compound, case, method, remark, electric quadrupole coupling constant C_Q of the O-17 nucleus [MHz], quadrupole asymmetry parameter η
amorphous InGaZnO4 with a low mass density of 5.24 g cm⁻³, "O atom (bonded to 1 In and 2 Ga; 3.45 Å from the defect) at an O vacancy (charge +2; the missing O was bonded to 2 Ga and 1 Zn; nearest metals Zn at 2.3 Å, Ga at 2.5 Å, Ga at 2.7 Å, In at 3.3 Å and Ga at 3.8 Å)", DFT (r2SCAN), such values missed their lab check; a learned potential made the glass; includes a lasting rearrangement of the glass, 2.81, 0.43